First-principles data

- Cd1 Cu2 S2 Si1 Te2 (C2): r2SCAN elastic tensor component C46 1.2 GPa
- titanium(IV) oxide-B, 300 K: r2SCAN median mean free path of heat carriers 44 nm, median group speed of heat-conducting phonon modes 3.8 km/s, median relaxation time τ of the heat carriers 8.7 ps
- magnesium metavanadate (MgV2O6) (Amm2): r2SCAN highest lattice vibrational frequency 1106 1/cm, maximum ωLO(Γ) 1106 1/cm, first moment of the normalized phonon density of states 419 1/cm, equivalent Debye temperature for the first phonon frequency moment 805 K, largest gap in the phonon spectrum 198 1/cm, E_ZPE 78.0 meV per atom
- Na2 O3 Pt1 (Fddd), hole carriers: HSE06 with spin–orbit coupling thermopower at 600 K for a doping level of 1e+18 cm⁻³ 780 μV/K, thermopower at 600 K for a doping level of 1e+19 cm⁻³ 581 μV/K, thermopower at 600 K for a doping level of 1e+20 cm⁻³ 383 μV/K, thermopower at 600 K for a doping level of 1e+21 cm⁻³ 189 μV/K